formula  functional  remark  E$_{f}$ (vs. CH$_{4}$(g), H$_{2}$(g)) [eV]
adsorbed CCHCHCHC on Ir(211)  RPBE//rev-vdW-DF2  the same calculation in rev-vdW-DF2 missed its lab check  6.19